DFT results

1. PtSSe [P3m1], neutral point defect Se(Pt) (next to 6 S), 36-atom simulation cell, with respect to the elemental phases: rev-vdW-DF2 energy of formation 1.93 eV
2. ZnCN2 [R-3m]: PET-MAD-S 1.6+D3(BJ) (machine-learned potential) (remark: without LO-TO splitting) highest-frequency Γ mode without LO–TO splitting 2021 1/cm
3. AlB2 [P6/mmm], point defect Cu(Al), 1/8 substitution: MS-B86bl density of states within about 0.4 eV of the Fermi energy 0.130 states/eV per atom
4. MoV2B6 [P6/mmm], point defect Mn(V), 1/6 substitution: BLYP (remark: doubtful: it includes the strain energy of another functional's geometry) substitutional energy 1.35 eV
5. AlIn5(100) surface [Cmmm], t_film = 10.1 Å: BEEF-vdW (remark: doubtful) density of states within about 0.2 eV of the Fermi energy 0.390 states/eV per atom
6. Zn4CuCa2Ge3 [C222], point defect As(Ge) (4-fold site), 1/9 substitution: DFT-PBEsol substitutional energy -0.06 eV
7. Lu2C3N6 [R32], As substituting for N, 1 in 18: hybrid DFT (HSE06) theoretical maximum gap around the Fermi energy 3.629 eV, theoretical E_LUMO − E_HOMO 3.629 eV
8. BaZrWN4 [P21/m], (110) surface, 8.0 Å film: hybrid DFT (HSE06) (remark: doubtful: the cells may differ in a second way, such as a distortion that only some of them made, so their differences needn't come from the stated change) IP 4.23 eV